r2SCAN+U gives Ba4La4Cu4O9(BO3)3 (Pmm2) a spin polarisation of current of 23 %.

DFT (r2SCAN) predicts that Ca2Rh4GeSb3 (P-4m2) has a field gradient Vzz (Ca) of 0.87 ×10²¹ V/m², a field gradient's asymmetry (Ca) of 0.20, a quadrupole coupling size (Ca) of 0.863 MHz, a highest NQR line (Ca) of 0.184 MHz, a field gradient Vzz (Ge) of -8.29 ×10²¹ V/m² and a field gradient's asymmetry (Ge) of 0.00.

r2SCAN+rVV10 predicts that La4SiBiSe2 (P2/m) has a reflectance (450 nm) of 34 %, a reflectance (550 nm) of 31 %, a reflectance (633 nm) of 30 % and a reflectance (650 nm) of 30 %.

DFT (r2SCAN) gives V3GaN (Cmcm) a nearest neighbours (V–N) of 1.99 Å and a nearest neighbours (V–Ga) of 2.56 Å.

r2SCAN+U gives BaCaNiF7 (P21/c) a nearest neighbours (Ni–F) of 1.84 Å, a nearest neighbours (Ca–F) of 2.20 Å and a nearest neighbours (Ba–F) of 2.59 Å.

DFT (r2SCAN) gives the 119Sn Mössbauer spectrum of V6SnP (Pm-3) an isomer shift against CaSnO3 or SnO2 (Sn) of 1.45 mm/s and a quadrupole splitting (Sn) of 0.00 mm/s.

r2SCAN+rVV10 gives C15H12ClNO5 (P-1) a calculated least direct gap of 2.56 eV.

DFT (r2SCAN) gives Ti2TaRu5B2 (P4/mbm) a volume of 13.0 Å³ per atom.

DFT (r2SCAN) gives Zr8Ag (I4/mmm) a width of hyperbolic range of 0.00 eV and a mean interband ε2 from 800 to 2500 nm of 49.

DFT (r2SCAN) predicts that Cd2OS (P3m1) has a reflectance (450 nm) of 17 %, a reflectance (550 nm) of 17 %, a reflectance (633 nm) of 17 % and a reflectance (650 nm) of 17 %.

DFT (r2SCAN) predicts that NaCeBe2H8 (R-3) has a volume of 9.8 Å³ per atom.

DFT (r2SCAN) gives Mg2Ni3Zn (P63/mmc) a mean Bader charge (Mg) of 1.57 e, a mean Bader charge (Ni) of -0.95 e and a mean Bader charge (Zn) of -0.31 e.

DFT (r2SCAN) gives La2Pt3Zn2 (Cmcm) a states at the Fermi level of 0.54 per eV per atom.

r2SCAN+rVV10 gives Na3MgIn3Cl8 (R-3m) a volume of 26.8 Å³ per atom.

Experimentally, Ti2GaN (P63/mmc) has a bulk modulus of 189 GPa (anvil cell compression). Experimentally, Ti2GaN (hexagonal, P63/mmc) has a density of 5.75 g/cm³ (calculated from lattice parameters). DFT (r2SCAN) predicts that Ti2GaN (R-3m) has a shear modulus of 105 GPa, a Young's modulus of 261 GPa, a Poisson ratio of 0.24, a density of 5.77 g/cm³, a hydrostatic bulk modulus of 168 GPa and a universal anisotropy index of 0.48.

DFT (r2SCAN) gives Li2ThS3 (C2/m) a formation energy of -1.87 eV per atom.

r2SCAN+rVV10 predicts that BaSr2SnS4 (Imma) has a bulk modulus of 54 GPa.

r2SCAN+rVV10 gives NaAg2Br2Cl (Cmc21) a volume of 29.5 Å³ per atom.

r2SCAN+rVV10 gives Ba2GaAlTe5 (Cmc21) an electrons per atom (filled shells, Ba 5p) of 6.0, a band centre from the valence band top (filled shells, Ba 5p) of -13.13 eV, an electrons per atom (filled shells, Ga 4s) of 1.2, a band centre from the valence band top (filled shells, Ga 4s) of -6.82 eV, an electrons per atom (filled shells, Ga 4p) of 1.9 and an electrons per atom (filled shells, Al 3p) of 1.8.

DFT (r2SCAN) gives Ti2Fe2Zn (Immm) a mean Bader basin volume (Ti) of 11.2 Å³, a mean Bader basin volume (Fe) of 16.8 Å³ and a mean Bader basin volume (Zn) of 15.3 Å³.

DFT (r2SCAN) gives SrAg2Au (R3m) a width of hyperbolic range of 0.00 eV and a mean interband ε2 from 800 to 2500 nm of 34.

DFT (r2SCAN) gives Y4AsP2Se (P2/m) a shear modulus of 60.8 GPa, a Young's modulus of 148 GPa, a Poisson ratio of 0.22, a density of 5.03 g/cm³, a hydrostatic bulk modulus of 87.3 GPa and a universal anisotropy index of 0.49.

DFT (r2SCAN) gives ZrNi (Pnma) an electrons per atom (filled shells, Zr 4d) of 3.1, a band centre from the Fermi level (filled shells, Zr 4d) of -2.33 eV, an electrons per atom (filled shells, Ni 3d) of 8.8 and a band centre from the Fermi level (filled shells, Ni 3d) of -2.45 eV.

DFT (r2SCAN) predicts that Ti6VS12 (C2/m) has a states at the Fermi level of 0.29 per eV per atom.